A sheet of Hf2TaS3Se3 (R3) (2 layers) was studied in HSEsol+SOC, where its D(E) averaged from about 0.2 eV below to about 0.2 eV above E_F equals 0.338 states/eV per atom.
The (0001) surface of Au6GeBi2 (P-3m1) (17.4 Å film) was studied in DFT (PBEsol), where its D(E) averaged from about 0.2 eV below to about 0.2 eV above E_F equals 0.366 states/eV per atom.
Within HSE06 hybrid DFT, a (100) film of SrScSn (about 7 Å thick (on the ordered crystal's own axes)) is found to have a D(E) averaged from about 0.2 eV below to about 0.2 eV above E_F of 1.137 states/eV per atom.
Within r2SCAN meta-GGA, Hf₄AuZnC₂(112̄0) surface (P6̄m2) (film thickness 8.1 Å) is found to have a D(E) averaged from about 0.2 eV below to about 0.2 eV above E_F of 0.532 states/eV per atom.
Within MS0, BaNiSb(1 1 0) surface (P2₁3) (film thickness 9.7 Å) is found to have a D(E) averaged from about 0.2 eV below to about 0.2 eV above E_F of 0.531 states/eV per atom.
Within DFT-LDA, Cu₅Si (pentacopper silicide) (P6̄2m) is found to have a D(E) averaged from about 0.2 eV below to about 0.2 eV above E_F of 0.315 states/eV per atom.
Within SOGGA, the (10-10) surface of Ca2Cu3Zn (P63/mmc) (13.8 Å film) is found to have a D(E) averaged from about 0.2 eV below to about 0.2 eV above E_F of 0.551 states/eV per atom.
Within HSEsol, the (001) surface of Ti5Ru6Sb (Immm) (19.6 Å film) is found to have a D(E) averaged from about 0.2 eV below to about 0.2 eV above E_F of 0.368 states/eV per atom.
MgZrZn₂(1 1 0) surface (P4/mmm) (film thickness 10.9 Å) was studied in r²SCAN+SOC, where its D(E) averaged from about 0.2 eV below to about 0.2 eV above E_F equals 0.660 states/eV per atom.
A (0001) film of Pd3Ni (about 9 Å thick) was studied in r2SCAN meta-GGA, where its D(E) averaged from about 0.2 eV below to about 0.2 eV above E_F equals 1.156 states/eV per atom, its degree of spin polarisation around E_F equals -57.54 % and its highest spin magnetic moment among all atomic sites equals 1.179 μ_B.
AuCu₂Zn(1 0 0) surface (I4̄m2) (film thickness 9.4 Å) was studied in optB88-vdW (remark: doubtful), where its D(E) averaged from about 0.2 eV below to about 0.2 eV above E_F equals 0.261 states/eV per atom.
Within DFT (PBEsol), MgSc2Zn (Fm-3m) is found to have a D(E) averaged from about 0.2 eV below to about 0.2 eV above E_F of 1.035 states/eV per atom, an avg. Fermi velocity v_F of 2.473 10⁵ m/s, a Voigt–Reuss–Hill shear modulus of 37.93 GPa, a Young's modulus (Voigt–Reuss–Hill average) of 95.15 GPa, a stiffness matrix element C11 of 88.07 GPa and a stiffness matrix element C12 of 52.76 GPa.